Crystal & Symmetry & Case & Functional & Remark & Formation energy [eV] & experimental value \\
\hline
fcc Cu & - & neutral Cu vacancy, pure-element reservoirs, 27-atom supercell & LDA & doubtful: it includes the strain energy of another functional's geometry & 1.34 & Cu (Fm-3m): vacancy formation energy = 1.28 eV (best value from quenching and positron annihilation) \\
In$_3$AsSb$_2$ & No. 44 & neutral In self-interstitial, -0.75% equibiaxial strain in (100) ∥ cubic {110}, supercell size: 30 atoms, pure elemental reservoirs & PET-OMat-S (machine-learned potential) & - & 1.53 & - \\
Be3ZnO4 & Amm2 & neutral Be-on-Zn antisite, 32-atom cell, from the pure elements & PBEsol+D3 & doubtful: it includes the strain energy of another functional's geometry & -2.50 & - \\
Al$_2$AsSb & No. 160 & neutral missing Al atom (next to 1 As and 3 Sb), pure-element reservoirs, 28-atom supercell & PBEsol+D3 & doubtful: it includes the strain energy of another functional's geometry & 2.39 & - \\
lonsdaleite Ge & - & neutral Ge vacancy, pure-element reservoirs, 36-atom supercell & PBEsol & - & 2.10 & Ge (Fd-3m): vacancy formation energy = 2.01 eV (from quenched-in thermal acceptors, quenching and annealing) \\
In$_4$GaP$_4$As & No. 8 & neutral As on the P site (site 1 of 4), pure-element reservoirs, 30-atom supercell & LDA & doubtful: it includes the strain energy of another functional's geometry & -0.05 & - \\
TiSnS$_2$Se$_2$ & No. 156 & neutral Sn on the Ti site, pure-element reservoirs, 24-atom supercell & rev-vdW-DF2 & doubtful: it includes the strain energy of another functional's geometry & 3.34 & - \\
Li15Si4 & I-43d & neutral Si vacancy, 38-atom cell, Li-rich & PBE & - & -0.01 & - \\
PdSbSe & No. 198 & neutral Pd on the Se site, pure-element reservoirs, 24-atom supercell & AM05 & doubtful: it includes the strain energy of another functional's geometry & 1.37 & - \\
In$_2$Al$_4$NAs$_5$ & No. 156 & neutral In on the Al site (site 2 of 4), pure-element reservoirs, 36-atom supercell & PBE & doubtful: it includes the strain energy of another functional's geometry & 0.88 & - \\
Sn$_2$S$_3$Se & No. 8 & neutral S on the Se site (site 2 of 2), pure-element reservoirs, 24-atom supercell & rev-vdW-DF2 & - & -0.30 & - \\
CdCl$_2$ & No. 166 & neutral missing Cl atom, Cd-rich case, periodic cell with 48 atoms & LDA & doubtful: it includes the strain energy of another functional's geometry & 1.90 & - \\
Sc$_4$SeS$_5$ & - & neutral missing S atom (site 3 of 5) in a sheet, pure-element reservoirs, 30-atom supercell & LDA & doubtful: it includes the strain energy of another functional's geometry & 2.67 & - \\
W$_2$MoSi$_6$ & No. 21 & neutral H interstitial, pure-element reservoirs, 36-atom supercell & PBE & - & 2.12 & - \\
HfZrWMo$_3$ & No. 160 & neutral Mo on the Hf site, pure-element reservoirs, 24-atom supercell & optB88-vdW & doubtful: it includes the strain energy of another functional's geometry & 1.72 & - \\
NbMoSSe$_3$ & No. 156 & neutral missing Nb atom, pure-element reservoirs, 24-atom supercell & PET-OMat-S (machine-learned potential) & doubtful: it includes the strain energy of another functional's geometry & 3.87 & - \\